* Ni4ZrLu (space group F-43m, no. 216): r²SCAN formation energy -0.42 eV/atom
* CuTbO2 (space group P63/mmc, no. 194): r²SCAN volume 15.5 Å³/atom